Calculated properties

tetragonal Ca2AgAl7 (P4mm), neutral V_Al (site 4 of 5), 40-atom host supercell by HISS → density of states within about 0.4 eV of the Fermi level 0.226 states/eV per atom
monoclinic CoPt2Al4 (C2/m) by r²SCAN+rVV10 → density of states within about 0.4 eV of the Fermi level 0.203 states/eV per atom
Zr3O (R-3c) by HSE → density of states within about 0.4 eV of the Fermi level 0.331 states/eV per atom
tetragonal LaCr2SiGeC (P4mm) by GGA-PBEsol → density of states within about 0.4 eV of the Fermi level 0.728 states/eV per atom, spin polarisation near the Fermi level 4.55 %, largest spin moment on one atom 0.288 μB, energy of mixing from LaCr2Si2C and LaCr2Ge2C in the P4/mmm structure -1.267 meV/atom